First-principles data

Calculations on interstitial C near the interface of SiO2 on Si3N4 (1.3 Å into the amorphous SiO2 from interface 2, bonded to 1 N + 1 O + 1 Si at charge +2, bonded to 1 O + 2 Si at charge -2) with HSE06 hybrid DFT (remark: one site in one model; the defect moves or rebonds away from this site; this method missed its lab check) yield a 0/-1 trap level above the valence band edge of amorphous Si3N4 of 2.68 eV, a separation between the amorphous Si3N4 conduction-band edge and the 0/-1 trap level, E_C − E_t of 1.76 eV, a 0/-1 trap level above the valence band edge of amorphous SiO2 of 5.02 eV and a separation between the amorphous SiO2 conduction-band edge and the 0/-1 trap level, E_C − E_t of 2.45 eV.